Formula  Symmetry  Case  Theory  Remark  Result
CdAg$_{2}$GeSe$_{2}$Te$_{2}$  Fmm2  -  HSE12s  doubtful  hole effective mass (harmonic mean over directions) 0.215 m₀
CuKS  Cmcm  -  r2SCAN meta-GGA  -  calculated smallest direct gap 0.850 eV
BaCd2CuO4  Amm2  -  HSE06 hybrid DFT  -  E$_{f}$ -1.09 eV/atom
GaAuZr  F$\bar{4}$3m  -  GGA-PBEsol  -  bulk elastic modulus 131 GPa
RhV  P2/m  +1% biaxial strain parallel to (001)  PET-OMat-S (machine-learned potential)  without LO-TO splitting  maximum zone-center phonon frequency (no LO-TO splitting) 280 1/cm
RaPbSe2  R-3m  -  GGA-PBEsol  -  average volume per atom 33.2 Å3/atom
KSbSe$_{2}$  C2/c  -  GGA-PBEsol  doubtful  ε$_{s}$ 17.0
In$_{2}$La$_{3}$  Immm  -  r2SCAN meta-GGA  -  N(E) within ~0.2 eV of E$_{F}$ 0.776 states/eV per atom; directionally averaged bare plasma frequency 2.757 eV; direction-averaged ρλ 24.34 10⁻¹⁶ Ω m²
TiW$_{4}$N$_{5}$  P$\bar{6}$m2  -  HSE06 hybrid DFT  -  calculated band gap 0.00 eV
GeTe2  P63mc  -  PET-OMAD-S (machine-learned potential)  doubtful: it includes the strain energy of another functional's geometry  E$_{f}$ 0.02 eV/atom
Ga$_{4}$B$_{2}$N$_{4}$AsP  Cm  -  HSEsol  -  calculated band gap 1.81 eV
Ag$_{2}$AuPt  P$\bar{6}$m2  -  r2SCAN meta-GGA  doubtful  c-axis unscreened plasma energy 6.227 eV
CoSi2  P4/mmm  -  GGA-PBEsol  -  calculated band gap 0.00 eV
zirconium(IV) sulfide  C2/m  -  GW (G₀W₀@r²SCAN)  -  calculated smallest direct gap 2.000 eV
Ga4GeAs2Se  I-42m  -  MACE-MPA-0+D3(BJ) (machine-learned potential)  -  average volume per atom 23.2 Å3/atom
BaCd2AgGe  I4mm  -  MS2  -  N(E) within ~0.2 eV of E$_{F}$ 0.369 states/eV per atom
ordered LaIrGe$_{0.5}$Si$_{0.5}$  P4mm  -  r²SCAN+SOC  -  E$_{f}$ -0.93 eV/atom
In$_{2}$AuBaSi  I4mm  -  MS-PBEl  -  average volume per atom 25.2 Å3/atom
TiMgLi$_{2}$Se$_{4}$  P2/m  -  HSE06 hybrid DFT  -  calculated band gap 0.69 eV
Lu4Si3GeS4  I-42m  -  r²SCAN+SOC  -  E$_{f}$ -1.41 eV/atom
MgPbSSe  C2/m  -  HSE06 hybrid DFT  -  calculated band gap 2.28 eV
Hf3VC4  I4/mmm  -  PET-OMat-S (machine-learned potential)  without LO-TO splitting  maximum zone-center phonon frequency (no LO-TO splitting) 680 1/cm
Al$_{3}$Ga$_{2}$N$_{3}$P$_{2}$  R3m  5 GPa  r2SCAN meta-GGA  -  calculated band gap 0.00 eV
PtNa$_{2}$Se$_{2}$  Cmc2$_{1}$  -  HSE06 hybrid DFT  -  maximum first-shell Pt–neighbour separation r$_{max}$ 2.473 angstrom